DFT results

Ziman's formula (on r2SCAN's electron-phonon coupling, with PBEsol's spin-orbit correction) gives HfTa3Ga2 in P-6m2 (spin-orbit: if heavy) a phonon-limited temperature coefficient of resistivity α (300 K) of 0.351 % per K.
DFT (r2SCAN) gives Nd3ScO6 in R-3 (remark: 4f levels left out) a theoretical band gap of 4.81 eV.
r2SCAN+U+rVV10 predicts that Ba2TiOF6 in C2/m has a magnetization M of 0.00 μ_B/atom.
DFT (r2SCAN) gives the (11-22) face of Ti5Ga3O in P6_3/mcm a workfunction of 3.84 eV.